* O vacancy near the interface in ZrO2/SiO2/Si(001), 1.8 Å into the amorphous ZrO2 from interface 3, the second interface of SiO2 with ZrO2, at a site bonded to 3 Zr, Fermi level at the VBM of Si, against O2 molecules: r²SCAN (remark: one site in one model; not checked against measurements) defect formation energy E_f for q = +1 5.69 eV, defect formation energy E_f for q = 0 6.71 eV
* hydroxylated α-cristobalite SiO2(101) with 4.9 single silanols per nm², reaction O-Fe(C5H5)* + H2 → O-FeH* + CpH (co-reactant's ligand exchange; following O-H* + FeCp2 → O-Fe(C5H5)* + CpH; the grafted Fe is bonded to one O and one OH of the surface), surface supercell of 1.63 nm²: r2SCAN+rVV10 d(H–C) at the TS (bond formed) 1.40 Å, d(Fe–H) at the TS (bond formed) 1.70 Å, transition-state interatomic distance of the H–H bond broken in the reaction 1.16 Å, length of the shortest of 5 scissile Fe–C bonds in the TS geometry 2.17 Å, TS bond length r(Fe–C), longest of 5 bonds broken in the reaction 3.12 Å, lower-bound estimate of the transition structure's imaginary frequency 1222 cm⁻¹
* amorphous InGaZnO4 with 6.9 OH/nm², band of the Zn-O stretch of O bonded to Ga, In and Zn (mixed with the In-O stretch of O bonded to Ga, In and Zn; skeletal bend at Ga bonded to five O; one mode per cell) at the reacting site after the step O-H* + ZnEt2 → O-ZnEt* + C2H6, simulation cell of 1.2 nm²: rev-vdW-DF2 (remark: such values missed their lab check in r2SCAN+rVV10; one small patch, and a learned potential made the glass; the product may have lower forms) ω_harm 674 cm⁻¹
* diamond(100)-(2×1), with one H on each dimer atom, after replacing 4.0 H per nm² by Br, removal of one surface atom as CBr(g), cell area 1.01 nm²: HSE06//r2SCAN+rVV10 (remark: not checked against measurements; an upper bound) removal energy at the easiest site found, with any ligands taken from the surface 9.55 eV
* perovskite (SrZrO3)_8 containing 1 Zr-site Ga and 1 O-site F, lowest-energy configuration found, zero stress, space group P1, pseudocubic axes with a ≤ b ≤ c: r2SCAN+rVV10 (remark: not checked against measurements) unit-cell edge length a 4.070 Å, cell parameter along the b axis 4.072 Å, cell parameter along the c axis 4.096 Å, formula-unit volume 67.88 Å³, average inter-octahedral bond angle at the shared anions 156.8 deg, max(abs(α − 90°), abs(β − 90°), abs(γ − 90°)) 0.2 deg
* isolated Pt adatom at the A-type step (square microfacet) of Ru(0001): GGA-PBEsol distance to the nearest Ru atom at the step's foot 2.57 Å, q_Bader at the step foot -0.42 e, magnitude of the Hirshfeld spin moment at the step's foot 0.00 Bohr magnetons
* amorphous oxide of In and Zn in the atomic ratio 1:2, O atom (bonded to 4 In; 3.97 Å from the defect) at an O vacancy holding one H (charge +1; as H on metal; the missing O was bonded to 2 In and 2 Zn; nearest metals Zn at 1.9 Å, In at 2.0 Å, Zn at 2.3 Å, In at 2.4 Å and Zn at 3.3 Å): LAK on r2SCAN geometries (remark: such values missed their lab check; a learned potential made the glass) electric quadrupole coupling constant C_Q of the O-17 nucleus 3.13 MHz
* Ti [#194], vacancy-mediated migration of Sc, substitutional on the Ti site, paired with V_Ti: PBEsol on r2SCAN geometries (remark: the same calculation in r2SCAN missed its lab check on differences between solutes; a structure wasn't relaxed in its final electronic state) activation energy of diffusion with equilibrium vacancies 2.63 eV, activation energy of diffusion at a fixed vacancy concentration 0.41 eV
* unpassivated (010) face of β-Ga2O3, ordered monolayer of the carboxylic acid C13H26O2 (R-COOH → RCOO* + H*, R = dodecyl, H* on a surface anion), molecular coverage 4.37 nm⁻², 3 per periodic cell: rev-vdW-DF2 (remark: this kind of calculation missed its lab check; such changes were mostly too negative) work function shift relative to the uncoated surface, from the vacuum potential step in the absence of band bending -1.72 eV
* Sn-doped tetragonal HfO2 (P42/nmc) with 6.25% of the cation sites substituted, 0% biaxial strain relative to the polar phase's (001) plane, lowest-energy orientation for this phase, one Hf30Sn2O64 SQS cell: HSE06 on r2SCAN+rVV10 geometries (remark: not checked against measurements; the tetragonal cell is distorted, and is tetragonal only on average) calculated band gap (counting any defect levels) 5.94 eV
* the gas-phase dissociative electron attachment e⁻ + ZnMe2(NHMe2) → ZnMe(NHMe2)⁻ (as loosely held pieces) + CH3: CCSD(T)//ωB97X-D3(BJ) (remark: not checked against measurements) 0 K thermochemical threshold energy 2.56 eV
* Ir in place of one Nb atom 4.1 Å below the Si-terminated NbSi2(10-12) surface: rev-vdW-DF2 (remark: this method missed its lab check on pure metals) substitutional energy of Ir at the Nb site (μ_Ir and μ_Nb from the pure solids) 1.03 eV
* Au [#225], unsupported 5-nm-thick nanosheet with (111) faces, made, conduction along [1-21] at 300 K, 21 atomic planes thick: PBEsol + non-self-consistent spin-orbit coupling on rescaled r2SCAN geometries (remark: not checked against measurements) ballistic-limit G/W (chemical potential shift Δμ = -0.2 eV) 52.7 G₀/nm, ballistic-limit G/W (chemical potential shift Δμ = -0.1 eV) 53.3 G₀/nm, ballistic-limit G/W (chemical potential shift Δμ = +0.1 eV) 54.3 G₀/nm, ballistic-limit G/W (chemical potential shift Δμ = +0.2 eV) 54.5 G₀/nm
* Ta2N [P-31m], Ge migration by the vacancy mechanism, on Ta's site, paired with a vacancy of Ta, rich limits set by the pure elements or spontaneous vacancies, ignoring other compounds: r²SCAN (remark: this method missed its lab check; diffusion in real samples may be far faster) activation energy of diffusion with equilibrium vacancies, Ta-rich 5.27 eV, activation energy of diffusion with equilibrium vacancies, N-rich 3.73 eV
* V_Si near the Al2O3/Si(001) interface, 1.8 Å into the Si from interface 2, the lower (001) face of Si against Al2O3, at a site bonded to 4 Si: HISS (remark: one site in one model; a nearby site is lower; a lower state of another sort isn't counted; the defect moves or rebonds away from this site; includes a wider rearrangement of the stack; the carrier is trapped on other atoms nearby; the same calculation in HSE06 missed its lab check) effective correlation energy U for defect charge q = 0 1.92 eV, effective correlation energy U for defect charge q = -1 0.19 eV
* amorphous phase of ZnSnO3, reaction Zn-O + NH3 → Zn-NH2 + H-O of one molecule with one Zn-O bond, single typical site, bond length 1.91 Å, target Zn coordination: 4 O, leaving O coordination: 2 Zn and 1 Sn, angles to the bond at O: 103°, 117°: r2SCAN on r2SCAN+rVV10 geometries (remark: not checked against measurements; a learned potential made the glass; other bonds change too; the search is unsure in glasses with a metal; includes a lasting rearrangement of the glass) pre-reactive complex energy relative to the separated reactants (free molecule and empty glass) 1.77 eV
* hexagonal La2O3 [#164], O–O complex (O(i)–O(i)), charge -1, spin 1/2, about C1 symmetry, nucleus: La with 8 O at 2.34 to 2.87 Å, 2.71 Å from the atom with the most spin: HSE (remark: this charge is never the stable one) net unpaired spin inside the atomic Voronoi polyhedron -0.005 electrons, integrated d spin density inside the atomic PAW sphere -0.004 electrons
* 4H-SiC [#186], Al at the C position, 4H polytype, charge -1, on the C site with 4 Si at 1.89 Å, atom: C with 4 Si at 1.84 to 1.89 Å, 3.2 Å from the defect: HSE06 ΔSCF on r2SCAN geometries (remark: such values missed their lab check; metastable, as the same atoms form a lower defect) ΔEB(C 1s) relative to the same site in the perfect lattice -0.51 eV, C 1s core-level binding energy shift relative to the average over C sites in the perfect crystal -0.48 eV
* Ni(CO)3 + PH3 → NiH(PH2)(CO)3 (gas phase, oxidative addition): transition-state theory with Eckart tunneling on ωB97M-V//ωB97X-D3(BJ) (remark: this method missed its lab check on rates; a far lower saddle may exist; may be far slower at low pressure) log10(k∞/cm³ molecule⁻¹ s⁻¹) at 100 °C -30.2, log10(k∞/cm³ molecule⁻¹ s⁻¹) at 200 °C -26.6, log10(k∞/cm³ molecule⁻¹ s⁻¹) at 300 °C -24.2, log10(k∞/cm³ molecule⁻¹ s⁻¹) at 400 °C -22.5
* amorphous In-Ga-Zn oxide (In:Ga:Zn = 3:2:1), 16 O atoms (those within 4 Å of the defect) at an O vacancy holding two H (charge 0; as two H on metals; the missing O was bonded to 1 In and 2 Ga; nearest metals Ga at 2.1 Å, In at 2.1 Å, Ga at 2.4 Å, Ga at 3.2 Å and In at 3.7 Å): r²SCAN (remark: not checked against measurements; a learned potential made the glass) average initial-state O 1s core-level binding energy shift relative to the same atoms in the defect-free structure 0.06 eV
* amorphous Al2O3 with 7.2 F per nm², F atom (in a molecule with no bond to the surface; bonded to Cl; one of 2 alike) of intact adsorbed ClF3, coverage 0.90 per nm²: PBEsol ΔSCF on r2SCAN+rVV10 geometries (remark: not checked against measurements; one small patch, and a learned potential made the glass; the surface is metastable, as it has a lower form; partly dissociated, with a bond stretched by over 18%; a bond of the surface opens; less sure, as electrons probably drifted into a level that the hole pulls down) F 1s chemical shift referenced to gas-phase ClF3, mean of 2 F bonded to Cl 0.27 eV
* wurtzite GaN [#186], B–Li complex (B(Ga)–Li(Ga)), net spin moment: 1 μB for charge +1, 0 μB for charge 0, metastable defect configuration for charge +1: r²SCAN (remark: the same atoms are lower as another defect; the spin is unsure; one charge would lose its carrier to a band; such energies were too low in their lab check) vertical transition energy for radiative electron capture, initial charge state +1 2.17 eV, vertical optical ionization energy, hole to the valence band, initial charge state +1 0.20 eV
* AlN(0001) face with θ_OH = 3/4 and θ_H2O = 1/4 on the topmost Al sites, etch step *Al + *OH + HCl(g) → *Al-Cl + H2O(g) (HCl turning OH into H2O), in-plane cell area of 1.00 nm²: HSE06-D3(BJ)//r2SCAN+rVV10 (remark: not checked against measurements; includes a rearrangement after desorption; other bonds change too; the polar slab has an unscreened field; the surface is metastable, as it has a lower form) energy required to desorb the volatile reaction product 0.17 eV
* amorphous In-Ga-Zn oxide (In:Ga:Zn = 5:1:6), Ga atom (bonded to 4 O; 2.47 Å from the defect) at an O vacancy holding two H (charge +2; as one H on metal and a hydroxyl; the missing O was bonded to 4 Zn; nearest metals Zn at 1.9 Å, Zn at 1.9 Å, Zn at 2.0 Å, Zn at 2.0 Å and Ga at 3.6 Å): r²SCAN (remark: not checked against measurements; a learned potential made the glass; without the cell's charged background, about 0.2 eV higher per unit of positive charge; with the core hole its sign may differ) initial-state Ga 1s binding energy relative to the average for gallium in the defect-free film -0.05 eV, initial-state Ga 1s core-level binding energy shift relative to the same atom in the defect-free structure 0.13 eV